Computed values

Within LAK + Landauer transport, S on the Al site at the Σ3 (112)[1-10] symmetric tilt grain boundary of CsCl-type RuAl (segregant areal density 2.29 nm^-2) (remark: the same calculation in r2SCAN missed its lab check on pure metals' clean boundaries; may not be converged) is found to have a RA_doped − RA_clean of 0.154 fΩ m², an areal resistance of 0.850 fΩ m², a mean electron reflection probability of 53.7 % and a Landauer conductance per unit cross-sectional area of 0.6317 ×10¹⁵ S/m².

Within LAK + Landauer transport, P substituted for Ti at the (113) twin boundary in TiSi2 (C54 structure) (coverage of 2.79 solute atoms per nm², with c the longest axis and a the shortest) (remark: the same calculation in r2SCAN missed its lab check on pure metals' clean boundaries; may not be converged) is found to have a RA_doped − RA_clean of 0.72 fΩ m², an areal resistance of 2.38 fΩ m², a mean electron reflection probability of 59.0 % and a Landauer conductance per unit cross-sectional area of 0.2477 ×10¹⁵ S/m².

ruthenium at a Σ5 coincidence-site-lattice symmetric tilt boundary in fcc Cu, (210) plane and [001] tilt axis (occupying Cu lattice sites, 3.5 solutes per nm²) was studied in r²SCAN + Landauer transport (remark: this method missed its lab check on pure metals' clean boundaries; what a magnetic solute adds depends strongly on the functional; the functionals differ on the solute's moment; may not be converged), where its RA_doped − RA_clean equals 0.339 fΩ m², its areal resistance equals 0.480 fΩ m², its mean electron reflection probability equals 35.7 % and its Landauer conductance per unit cross-sectional area equals 0.7437 ×10¹⁵ S/m².

chlorine at a Σ5 coincidence-site-lattice symmetric tilt boundary in fcc Ir, (310) plane and [001] tilt axis (occupying Ir lattice sites, 4.28 solutes per nm²) was studied in PBEsol + Landauer transport (remark: the same calculation in r2SCAN missed its lab check on pure metals' clean boundaries; the solute changed the boundary's structure; the functionals differ widely on the added resistance; may not be converged), where its RA_doped − RA_clean equals 0.127 fΩ m², its areal resistance equals 0.911 fΩ m², its mean electron reflection probability equals 65.2 % and its Landauer conductance per unit cross-sectional area equals 0.7156 ×10¹⁵ S/m².

Within LAK + Landauer transport, S at the asymmetric 104° grain boundary (2 -3 5)/(-1 0 -1) in MnP-type NiSi (minimum-energy arrangement found, solute density 3.16 atoms nm⁻²) (remark: the same calculation in r2SCAN missed its lab check on pure metals' clean boundaries; the solute changed the boundary's structure; a lower structure may exist; may not be converged) is found to have a RA_doped − RA_clean of 0.29 fΩ m², an areal resistance of 2.30 fΩ m², an average reflection probability R for electrons incident from the (2 -3 5) grain of 56.3 %, an average reflection probability R for electrons incident from the (-1 0 -1) grain of 59.3 % and a Landauer conductance per unit cross-sectional area of 0.2510 ×10¹⁵ S/m².

interstitial H at the Σ9 (221)[1-10] symmetric tilt grain boundary in fluorite CoSi2 (segregant areal density 2.36 nm^-2) was studied in LAK + Landauer transport (remark: the same calculation in r2SCAN missed its lab check on pure metals' clean boundaries; may not be converged), where its RA_doped − RA_clean equals 0.15 fΩ m², its areal resistance equals 2.21 fΩ m², its mean electron reflection probability equals 64.0 % and its Landauer conductance per unit cross-sectional area equals 0.2902 ×10¹⁵ S/m².

Within r²SCAN + Landauer transport, N at the Σ11 (113)[1-10] symmetric tilt grain boundary in fcc Rh (interstitial, 8.35 solute atoms per nm²) (remark: this method missed its lab check on pure metals' clean boundaries; may not be converged) is found to have a RA_doped − RA_clean of 0.323 fΩ m², an areal resistance of 0.517 fΩ m², a mean electron reflection probability of 54.9 % and a Landauer conductance per unit cross-sectional area of 1.061 ×10¹⁵ S/m².

Zn solute at the Σ9 (114)[1-10] STGB in bcc Mo (occupying Mo lattice sites, 4.75 solutes per nm²) was studied in LAK + Landauer transport (remark: the same calculation in r2SCAN missed its lab check on pure metals' clean boundaries; may not be converged), where its RA_doped − RA_clean equals 0.080 fΩ m², its areal resistance equals 1.04 fΩ m², its mean electron reflection probability equals 55.2 % and its Landauer conductance per unit cross-sectional area equals 0.5312 ×10¹⁵ S/m².